Computed values

intermetallic Mg2HfGa5 in I4/mmm, (100)-oriented surface, t_film = 10.0 Å by r2SCAN+SOC (remark: doubtful: it includes the strain energy of another functional's geometry) → surface energy 0.97 J m⁻²